Computed values

DD-PBE0 on HSE06 geometries run on diamond cubic Si (Fd-3m), As on Si's site next to interstitial N, charge +1, spin 1/2, about C1 symmetry, nucleus: Si with 4 Si at 2.37 to 2.46 Å, 3.3 Å from the atom with the most spin (remark: this charge is never the stable one; the isotropic part lacks core polarization) finished: ²⁹Si isotropic hyperfine coupling constant = -98.4 MHz, anisotropic ²⁹Si hyperfine constant b (A∥ = a + 2b) = -3.63 MHz